amorphous SiO2 surface with an OH density of 4.1 nm⁻², MoOCl4 adsorbed on a full inhibitor layer of trimethoxy(propyl)silane (bound by Si(nPr)(OMe)3 + H* → SiC5H13O2* + CH4O; 2.8 per nm²), simulation cell cross-section 1.45 nm²
functional: optB88-vdW//r²SCAN+rVV10
remark: not checked against measurements; one patch of a glass that a learned potential made; the slab has a lower form
adsorption energy for molecular (undissociated) adsorption, negative if favorable: -0.67 eV